compound; symmetry; functional; result
cadmium selenide; P6₃/mmc; WC; density of states N(E) averaged over approximately E_F ± 0.2 eV 0.030 states/eV per atom
L12 Pt₃Sn; Pm3̄m; DFT-LDA; "density of states N(E) averaged over approximately E_F ± 0.2 eV 0.300 states/eV per atom; Fermi velocity averaged over the Fermi surface 3.192 10⁵ m/s"